Computed values

Calculations on an O atom (bonded to 3 Ga at 1.83 to 2.01 Å) (the higher in coupling of 2 such) in amorphous Ga2O3 (defect-free, quenched sample 8) with DFT-r2SCAN (remark: such values missed their lab check; a learned potential made the glass) yield a quadrupole coupling C_Q of ¹⁷O of 5.05 MHz and a field-gradient asymmetry η of 0.41.
With HSE06 on r2SCAN geometries, we obtain for an O atom (bonded to 3 In; 2.86 Å from the defect) at an O vacancy holding one H (charge +1; as H on metal; the missing O was bonded to 3 In; nearest metals In at 2.1 Å, In at 2.2 Å, In at 2.2 Å, In at 3.0 Å and In at 3.5 Å) in a-In–Ga–Zn–O with cation ratio In:Ga:Zn = 4:1:1 (remark: such values missed their lab check; a learned potential made the glass; the sign means little, as η is near 1) a quadrupole coupling C_Q of ¹⁷O of 3.91 MHz.
With DFT-r2SCAN, we obtain for an O atom (bonded to 3 Ga; 3.87 Å from the defect) at interstitial H (charge -1; as H on metal; nearest metals Ga at 1.6 Å, Ga at 2.3 Å, Ga at 2.4 Å, Ga at 2.9 Å and In at 3.2 Å) in a-InGaO (In:Ga = 1:5) (remark: such values missed their lab check; a learned potential made the glass; usually not the lowest form at this charge) a quadrupole coupling C_Q of ¹⁷O of 6.57 MHz and a field-gradient asymmetry η of 0.52.
Calculations on an O atom (bonded to 1 In and 2 Zn; to 1 In and 3 Zn without the defect; 3.13 Å from the defect) at an O vacancy (charge 0; the missing O was bonded to 1 Ga and 3 Zn; nearest metals Zn at 1.2 Å, Ga at 1.9 Å, Zn at 2.3 Å, Zn at 2.6 Å and Zn at 3.6 Å) in a-In–Ga–Zn–O with cation ratio In:Ga:Zn = 2:1:2 with DFT-r2SCAN (remark: such values missed their lab check; a learned potential made the glass) yield a quadrupole coupling C_Q of ¹⁷O of 4.28 MHz and a field-gradient asymmetry η of 0.34.
Calculations on an O atom (bonded to 1 In and 2 Ga; 3.62 Å from the defect) at interstitial H (charge +1; as a hydroxyl; nearest metals Ga at 2.4 Å, Ga at 2.6 Å, In at 2.6 Å, Zn at 2.8 Å and In at 3.3 Å) in amorphous In-Ga-Zn oxide (In:Ga:Zn = 1:4:1) with DFT-r2SCAN (remark: such values missed their lab check; a learned potential made the glass; includes a lasting rearrangement of the glass) yield a quadrupole coupling C_Q of ¹⁷O of 5.26 MHz and a field-gradient asymmetry η of 0.34.
With LAK on r2SCAN geometries, we obtain for an O atom (bonded to 4 Zn; 3.35 Å from the defect) at interstitial H (charge +1; as a hydroxyl; nearest metals Zn at 2.4 Å, Zn at 2.5 Å, In at 2.6 Å, In at 2.9 Å and Zn at 2.9 Å) in a-InZnO (In:Zn = 1:3) (remark: such values missed their lab check; a learned potential made the glass; includes a lasting rearrangement of the glass) a quadrupole coupling C_Q of ¹⁷O of 2.70 MHz.
Calculations on an O atom (bonded to 1 Ga and 3 Zn at 1.87 to 2.05 Å) in amorphous Ga-Zn oxide (Ga:Zn = 2:1) (defect-free, quenched sample 4) with HSE06 on r2SCAN geometries (remark: such values missed their lab check; a learned potential made the glass; the sign means little, as η is near 1) yield a quadrupole coupling C_Q of ¹⁷O of -1.85 MHz.
With LAK on r2SCAN geometries, we obtain for an O atom (bonded to 1 In and 3 Ga; to 1 In and 2 Ga without the defect; 2.67 Å from the defect) at an O vacancy with one H 6.0 Å away (charge -1; as H on metal; the missing O was bonded to 1 In and 2 Ga; the metals nearest to the vacant site are In at 2.0 Å, Zn at 2.3 Å, Ga at 2.5 Å, Ga at 3.0 Å and In at 3.1 Å) in a-In–Ga–Zn–O with cation ratio In:Ga:Zn = 2:3:1 (remark: such values missed their lab check; a learned potential made the glass; it may ionize in a larger cell; metals trap two of the electrons, and in HSE06 such forms are almost never as stable as charge +1) a quadrupole coupling C_Q of ¹⁷O of -2.32 MHz.
Calculations on an O atom (bonded to 2 In and 1 Ga; 1.69 Å from the defect) at interstitial H (charge -1; as a hydroxyl; nearest metals Ga at 2.5 Å, Zn at 2.7 Å, Ga at 2.8 Å, Zn at 2.9 Å and In at 2.9 Å) in a-In–Ga–Zn–O with cation ratio In:Ga:Zn = 1:3:6 with LAK on r2SCAN geometries (remark: such values missed their lab check; a learned potential made the glass; metals trap two of the electrons, and in HSE06 such forms are almost never as stable as charge +1; includes a lasting rearrangement of the glass) yield a quadrupole coupling C_Q of ¹⁷O of 3.32 MHz.
Calculations on an O atom (bonded to 3 In and 1 Zn; 3.17 Å from the defect) at an O vacancy with one H 2.0 Å away (charge -1; as H on metal; the missing O was bonded to 1 In, 1 Ga and 1 Zn; the metals nearest to the vacant site are Zn at 1.6 Å, Ga at 1.7 Å, In at 2.3 Å, Zn at 3.4 Å and In at 3.4 Å) in amorphous In-Ga-Zn oxide (In:Ga:Zn = 5:1:6) with LAK on r2SCAN geometries (remark: such values missed their lab check; a learned potential made the glass; it may ionize in a larger cell; metals trap two of the electrons, and in HSE06 such forms are almost never as stable as charge +1) yield a quadrupole coupling C_Q of ¹⁷O of 1.70 MHz.
Calculations on an O atom (bonded to 3 In and 1 Zn at 1.96 to 2.40 Å) in a-In–Ga–Zn–O with cation ratio In:Ga:Zn = 2:1:3 (defect-free, quenched sample 6) with HSE06 on r2SCAN geometries (remark: such values missed their lab check; a learned potential made the glass; the sign means little, as η is near 1) yield a quadrupole coupling C_Q of ¹⁷O of 2.44 MHz.
With LAK on r2SCAN geometries, we obtain for an O atom (bonded to 1 Ga and 3 Zn; 3.66 Å from the defect) at interstitial H (charge +1; as a hydroxyl; nearest metals Ga at 2.5 Å, In at 2.6 Å, In at 2.7 Å, Ga at 2.9 Å and Zn at 3.0 Å) in amorphous In-Ga-Zn oxide (In:Ga:Zn = 1:1:2) (remark: such values missed their lab check; a learned potential made the glass) a quadrupole coupling C_Q of ¹⁷O of -2.62 MHz.
Calculations on an O atom (bonded to 1 In, 1 Ga and 2 Zn; to 2 In, 1 Ga and 2 Zn without the defect; 2.71 Å from the defect) at interstitial H (charge -1; as a hydroxyl; nearest metals Ga at 2.4 Å, Zn at 2.5 Å, In at 2.6 Å, In at 2.8 Å and In at 2.9 Å) in a-In–Ga–Zn–O with cation ratio In:Ga:Zn = 3:1:1 with LAK on r2SCAN geometries (remark: such values missed their lab check; a learned potential made the glass; it may ionize in a larger cell; metals trap two of the electrons, and in HSE06 such forms are almost never as stable as charge +1; includes a lasting rearrangement of the glass) yield a quadrupole coupling C_Q of ¹⁷O of 2.24 MHz.
Calculations on an O atom (bonded to 3 In and 1 Zn; 2.69 Å from the defect) at an O vacancy (charge 0; the missing O was bonded to 3 In; nearest metals In at 1.7 Å, In at 2.0 Å, In at 2.3 Å, Ga at 3.0 Å and Ga at 3.5 Å) in a-In–Ga–Zn–O with cation ratio In:Ga:Zn = 3:2:1 with DFT-r2SCAN (remark: such values missed their lab check; a learned potential made the glass) yield a quadrupole coupling C_Q of ¹⁷O of 3.42 MHz and a field-gradient asymmetry η of 0.49.
Calculations on an O atom (bonded to 4 In; 3.70 Å from the defect) at interstitial H (charge +1; as a hydroxyl; nearest metals Ga at 2.2 Å, Ga at 2.5 Å, In at 2.7 Å, In at 2.8 Å and Ga at 2.8 Å) in a-InGaO (In:Ga = 2:1) with DFT-r2SCAN (remark: such values missed their lab check; a learned potential made the glass) yield a quadrupole coupling C_Q of ¹⁷O of 2.09 MHz and a field-gradient asymmetry η of 0.81.
Calculations on an O atom (bonded to 2 Ga and 1 Zn; 3.80 Å from the defect) at interstitial H (charge -1; as a hydroxyl; nearest metals Zn at 2.4 Å, Zn at 2.4 Å, Zn at 2.5 Å, Zn at 2.6 Å and Ga at 2.7 Å) in a-GaZnO (Ga:Zn = 1:1) with HSE06 on r2SCAN geometries (remark: such values missed their lab check; a learned potential made the glass; metals trap two of the electrons; includes a lasting rearrangement of the glass) yield a quadrupole coupling C_Q of ¹⁷O of 5.21 MHz.
With DFT-r2SCAN, we obtain for an O atom (bonded to 2 In and 2 Ga; 3.50 Å from the defect) at an O vacancy (charge +2; the missing O was bonded to 3 In; nearest metals In at 2.5 Å, In at 2.6 Å, In at 2.9 Å, Ga at 3.1 Å and In at 3.2 Å) in amorphous In-Ga oxide (In:Ga = 3:1) (remark: such values missed their lab check; a learned potential made the glass; includes a lasting rearrangement of the glass) a quadrupole coupling C_Q of ¹⁷O of 2.29 MHz and a field-gradient asymmetry η of 0.78.
Calculations on an O atom (bonded to 2 In and 1 Ga; 3.17 Å from the defect) at interstitial H (charge -1; as a hydroxyl; nearest metals In at 2.4 Å, In at 2.7 Å, In at 2.8 Å, Ga at 2.9 Å and In at 3.4 Å) in a-In–Ga–Zn–O with cation ratio In:Ga:Zn = 10:1:1 with LAK on r2SCAN geometries (remark: such values missed their lab check; a learned potential made the glass; the structure isn't a minimum in HSE06; it may ionize in a larger cell; metals trap two of the electrons, and in HSE06 such forms are almost never as stable as charge +1; includes a lasting rearrangement of the glass) yield a quadrupole coupling C_Q of ¹⁷O of 4.66 MHz.
With HSE06 on r2SCAN geometries, we obtain for an O atom (bonded to 2 In and 2 Zn; 3.19 Å from the defect) at an O vacancy (charge +2; the missing O was bonded to 2 In and 2 Zn; nearest metals Zn at 2.3 Å, Zn at 2.4 Å, In at 2.4 Å, In at 2.7 Å and Zn at 2.9 Å) in a-InZnO (In:Zn = 1:5) (remark: such values missed their lab check; a learned potential made the glass; the sign means little, as η is near 1) a quadrupole coupling C_Q of ¹⁷O of 2.19 MHz.
Calculations on an O atom (bonded to 2 Ga and 1 Zn at 1.84 to 1.95 Å) in a-GaZnO (Ga:Zn = 1:5) (defect-free, quenched sample 7) with DFT-r2SCAN (remark: such values missed their lab check; a learned potential made the glass; the sign means little, as η is near 1) yield a quadrupole coupling C_Q of ¹⁷O of 4.86 MHz and a field-gradient asymmetry η of 0.96.
With HSE06 on r2SCAN geometries, we obtain for an O atom (bonded to 3 Ga; 2.94 Å from the defect) at an O vacancy with one H 2.4 Å away (charge -1; as H on metal; the missing O was bonded to 3 Ga; the metals nearest to the vacant site are Ga at 1.4 Å, Zn at 2.0 Å, Ga at 2.3 Å, Zn at 3.0 Å and Ga at 3.2 Å) in a-In–Ga–Zn–O with cation ratio In:Ga:Zn = 1:2:1 (remark: such values missed their lab check; a learned potential made the glass; metals trap two of the electrons, and in HSE06 such forms are almost never as stable as charge +1) a quadrupole coupling C_Q of ¹⁷O of 5.70 MHz.
With DFT-r2SCAN, we obtain for an O atom (bonded to 1 In, 1 Ga and 2 Zn; 2.72 Å from the defect) at an O vacancy holding one H (charge -1; as H on metal; the missing O was bonded to 3 In and 1 Ga; nearest metals In at 2.0 Å, Ga at 2.1 Å, In at 2.2 Å, In at 2.2 Å and Zn at 3.3 Å) in a-In–Ga–Zn–O with cation ratio In:Ga:Zn = 3:1:2 (remark: such values missed their lab check; a learned potential made the glass; it may ionize in a larger cell; metals trap two of the electrons, and in HSE06 such forms are almost never as stable as charge +1; the sign means little, as η is near 1) a quadrupole coupling C_Q of ¹⁷O of 2.44 MHz and a field-gradient asymmetry η of 0.98.
Calculations on an O atom (bonded to 4 Zn; to 3 Zn without the defect; 3.49 Å from the defect) at interstitial H (charge -1; as a hydroxyl; nearest metals Zn at 2.5 Å, Zn at 2.7 Å, Zn at 2.8 Å, Zn at 2.8 Å and Ga at 3.0 Å) in a-In–Ga–Zn–O with cation ratio In:Ga:Zn = 1:1:4 with HSE06 on r2SCAN geometries (remark: such values missed their lab check; a learned potential made the glass; metals trap two of the electrons, and in HSE06 such forms are almost never as stable as charge +1) yield a quadrupole coupling C_Q of ¹⁷O of -1.27 MHz.
With LAK on r2SCAN geometries, we obtain for an O atom (bonded to 2 Ga and 1 Zn; 3.55 Å from the defect) at an O vacancy holding one H (charge -1; as H on metal; the missing O was bonded to 3 Ga; nearest metals Ga at 1.5 Å, Ga at 1.5 Å, Ga at 1.8 Å, Ga at 3.3 Å and Ga at 3.5 Å) in a-GaZnO (Ga:Zn = 5:1) (remark: such values missed their lab check; a learned potential made the glass; metals trap two of the electrons) a quadrupole coupling C_Q of ¹⁷O of 5.89 MHz.